Calculated properties

Sc2Fe4O9 (P21/c) by PBE+U -> volume 12.0 Å³ per atom
NbTiCoSi2 (I-4m2) by PBE -> net magnetization 0.27 μB per atom